First-principles data

Calculations on Sc3Pd12Bi (space group P4/mmm) with DFT (r2SCAN) yield a 3d-projected electron count per Sc site in the occupied bands of 1.7, a band center ε_3d − E$_{F}$ of occupied Sc states of -2.60 eV, a 4d-projected electron count per Pd site in the occupied bands of 9.3, a band center ε_4d − E$_{F}$ of occupied Pd states of -2.74 eV, a 6s-projected electron count per Bi site in the occupied bands of 1.7 and a band center ε_6s − E$_{F}$ of occupied Bi states of -11.32 eV.

With r2SCAN+rVV10, we obtain for K$_{8}$HBr$_{3}$Cl$_{4}$ (space group No. 166) a 3p-projected electron count per Cl site in the occupied bands of 5.8 and an occupied Cl 3p band center relative to the valence band maximum of -2.53 eV.